Calculated properties

formula & symmetry & case & theory & remark & result \\
\hline
Hg3Zn5S6Se2 & P3m1 & - & PET-MAD-S 1.6 (machine-learned potential) & without LO-TO splitting & highest Γ-point phonon frequency 330 1/cm \\
C6N6S3 & P21 & under 2 GPa pressure & rVV10 & - & calculated min. direct gap 1.298 eV \\